Calculated properties

mBJ gives Ag3PO4 (space group Cm) a calculated TB-mBJ direct–fundamental bandgap difference ΔE$_{g}$ of 0.31 eV. mBJ gives YSeF (space group Pnma, no. 62) a calculated TB-mBJ direct–fundamental bandgap difference ΔE$_{g}$ of 0.38 eV. mBJ gives Rb$_{2}$AuSn (space group P$\bar{4}$m2, no. 115) a calculated TB-mBJ direct–fundamental bandgap difference ΔE$_{g}$ of 0.00 eV. mBJ predicts that KSn$_{2}$I$_{5}$ (space group I4/mcm, no. 140) has a calculated TB-mBJ direct–fundamental bandgap difference ΔE$_{g}$ of 0.07 eV. mBJ gives Sr$_{2}$SnI$_{6}$ (space group P$\bar{3}$m1, no. 164) a calculated TB-mBJ direct–fundamental bandgap difference ΔE$_{g}$ of 0.14 eV. mBJ gives Li$_{2}$Sn$_{3}$O$_{7}$ (space group C2/m, no. 12) a calculated TB-mBJ direct–fundamental bandgap difference ΔE$_{g}$ of 0.03 eV. mBJ gives Sr$_{2}$Sn (space group Pnma, no. 62) a calculated TB-mBJ direct–fundamental bandgap difference ΔE$_{g}$ of 0.00 eV. mBJ gives AgHgSbSe$_{2}$S (space group Cmc2$_{1}$, no. 36) a calculated TB-mBJ direct–fundamental bandgap difference ΔE$_{g}$ of 0.03 eV.